Computed values

crystal, space group, theory, real permittivity ε′ at 633 nm, imaginary dielectric function ε2(633 nm)
orthorhombic Ba₂Pd₄In₅ intermetallic, Fmmm, r2SCAN meta-GGA, -9.6, 9.4
monoclinic Cu₂AgZn₈ intermetallic, C2/m, r2SCAN meta-GGA, -22, 22
tetragonal La₂YSn intermetallic, P4/mmm, r2SCAN meta-GGA, -6.3, 20
hexagonal barium gold zinc germanide (Ba₂AuZnGe₂), P6̄m2, r2SCAN meta-GGA, -0.73, 15
BaSrZn10, Pmmm, r2SCAN meta-GGA, -5.1, 28
Ca3AgIn, Cmcm, r2SCAN meta-GGA, -8.7, 5.4
Y2Pd3AuAl4, P-4m2, r2SCAN meta-GGA, -11, 8.9
hexagonal ScCu₅ intermetallic, P6/mmm, r2SCAN meta-GGA, -6.2, 13